{"formula": "neopentane adsorbed on α-cristobalite SiO2(101) with 4.9 single silanols per nm²", "case": "coverage 0.61 per nm², intact", "xc": "r2SCAN+rVV10", "deformation energy of the surface [eV]": 0.05, "deformation energy of the adsorbate [eV]": 0.01, "interaction energy of the deformed adsorbate and surface [eV]": -0.40, "nonlocal dispersion term of the adsorption energy [eV]": -0.23}
{"formula": "HfCl4 + CH3 → HfCl3 + CH3Cl (abstraction, gas phase)", "xc": "ωB97X-D3(BJ)", "Hirshfeld charge on the Hf in the first product [e]": 0.57, "C-Cl distance (new bond in the second product) [Å]": 1.77, "C-Cl Mayer bond order (new bond in the second product)": 0.97, "Hirshfeld charge on the C in the second product [e]": -0.08}